- α-cristobalite SiO2(101) with a single-silanol surface concentration of 4.9 × 10¹⁴ cm⁻², reaction O-InEt2* + NH3 → O-InEt(NH2)* + C2H6 (co-reactant's ligand exchange; following O-H* + InEt3 → O-InEt2* + C2H6; the grafted In is bonded to one O and one OH of the surface), 1.63 nm² cell: transition-state theory on HSE06-D3(BJ)//r²SCAN+rVV10 (remark: r2SCAN+rVV10 missed its lab check on barriers; a lower path may exist) log10 of the rate constant of crossing the barrier in s⁻¹ (from the adsorbed state, 300 °C) 3.1, log10 of the rate constant of crossing the barrier in s⁻¹ (from the adsorbed state, 400 °C) 4.6